Computed values

Q: What does r²SCAN+rVV10 give for Ge substituting for Al in L12 TiAl3 in Pm-3m (1 in 24) (remark: doubtful: it includes the strain energy of another functional's geometry)?
A: The energy of substitution is 0.60 eV.

Q: What does r2SCAN give for Sc on the Cu site (Sc(Cu)) (site 1 of 2) in famatinite-type AsCu3Se4 (1 of 12 replaced)?
A: The a is 5.639 Å, the unit cell dimension c is 11.14 Å, the average nearest-neighbor distance at the 4-coordinate dopant site is 2.580 Å and the per-atom volume change ΔV/V_0 is 3.427 %.

Task: estimate the BLYP result for β-ZnP2 in P21/c.
Answer: computed max. energy gap near E_F 0.858 eV and computed energy gap between occupied and unoccupied states 0.858 eV
Experiment gives it a band gap of 1.6 eV (black modification (type 2), single crystal, 2 K, from D exciton series, E perpendicular to c).

Task: estimate the PBEsol result for a neutral La-on-Ga antisite (site 3 of 3) in La2Pd3Ga4Sn in P-4m2 (30-atom cell).
Answer: near-Fermi-level density of states (DOS, window half-width ≈ 0.4 eV) 0.521 states/eV per atom

Q: What does HSE06 give for Ga on the Sb site (Ga(Sb)) (site 3 of 3) in AgIr3La2Sb4 in C222 (1 of 12 replaced)?
A: The near-Fermi-level density of states (DOS, window half-width ≈ 0.4 eV) is 0.374 states/eV per atom.

Q: What does PBEsol give for a Gd2Tl(11-20) slab in P63/mmc (5.4 Å thick layer)?
A: The avg. NN distance r_NN is 3.194 Å, the vertical distance between the film's topmost and bottommost nuclei is 3.375 Å and the closest atom–atom distance is 3.149 Å.

Task: estimate the PBEsol result for CoPt8 in I4/mmm.
Answer: near-Fermi-level density of states (DOS, window half-width ≈ 0.2 eV) 1.370 states/eV per atom, electron spin polarization in an energy window around E_F -33.58 %, Hill-averaged shear modulus G_H 94.26 GPa, aggregate Young's modulus Y (VRH) 254.2 GPa, elastic modulus C11 415.3 GPa and elastic modulus C12 186.8 GPa

Task: estimate the HSE06 result for a neutral O interstitial (O(i)) in F6GaNaSr in P312 (27 atoms per supercell).
Answer: computed max. energy gap near E_F 6.692 eV and computed energy gap between occupied and unoccupied states 6.692 eV

Q: What does PBEsol give for an AlPd2(001) slab in Pnma (11.7 Å thick layer)?
A: The near-Fermi-level density of states (DOS, window half-width ≈ 0.2 eV) is 0.414 states/eV per atom.

Task: estimate the HSE06 result for a HNa2PZn(100) slab in P21/m (12.0 Å thick layer).
Answer: VBM depth below vacuum 2.52 eV

Q: What does HSE12s give for zircon GdO4V?
A: The maximum site-projected spin moment is 6.960 μB.

Q: What does LDA give for a neutral Se vacancy in Cd4SSe2Te in Amm2 (32-atom cell, from the pure elements) (remark: doubtful: it includes the strain energy of another functional's geometry)?
A: The E_f is 2.68 eV.

Task: estimate the GAM result for W on the Cu site (W(Cu)) in tetragonal CuO2Sr (1 of 8 replaced) (remark: doubtful: it includes the strain energy of another functional's geometry).
Answer: energy of substitution -2.44 eV

Q: What does PBEsol give for Cl substituting for S (4-fold site) in Nb6SnS8 in P-3 (1 in 24)?
A: The near-Fermi-level density of states (DOS, window half-width ≈ 0.4 eV) is 0.340 states/eV per atom.

Q: What does HSE06 give for a neutral O interstitial in TaNb15 in Cmmm (32-atom cell)?
A: The near-Fermi-level density of states (DOS, window half-width ≈ 0.4 eV) is 0.998 states/eV per atom.

Task: estimate the LDA result for an O4Pt3(111) slab in Pm-3n (6.4 Å thick layer).
Answer: near-Fermi-level density of states (DOS, window half-width ≈ 0.2 eV) 0.861 states/eV per atom

Q: What does r²SCAN+D3(BJ) give for InS3Sc in Cmc21?
A: The electron effective mass is 1.22 m0.

Task: estimate the r2SCAN result for a neutral Sr vacancy (V(Sr)) in O6RuScSr2 in R-3 (30 atoms per supercell) (remark: not the ground state; doubtful).
Answer: net magnetic moment of the simulation cell (spin only) 7 μB

Q: What does PBEsol give for the (100) surface of NiAu5 in C2/m (17.5 Å film)?
A: The work function is 5.15 eV.

Task: estimate the HISS result for Cs2F7Pa in C2/c.
Answer: computed minimum vertical band gap 7.374 eV

Task: estimate the r²SCAN+SOC result for a CuPdSn2(11-20) slab in P-3m1 (4.1 Å thick layer) (remark: doubtful).
Answer: work function 4.50 eV

Q: What does HSE06 give for B on the Ge site (B(Ge)) in BaGeS4Sr in P21/m (B doping level: 25%)?
A: The computed max. energy gap near E_F is 2.868 eV and the computed energy gap between occupied and unoccupied states is 0.000 eV.

Q: What does LDA give for the (11-20) surface of Ta3AsP2 in P-6m2 (9.9 Å film) (remark: doubtful: it includes the strain energy of another functional's geometry)?
A: The specific surface energy is 2.74 J/m².

Q: What does PBEsol give for an AlMoRu(110) slab in I4mm (4.2 Å thick layer)?
A: The work function is 4.70 eV.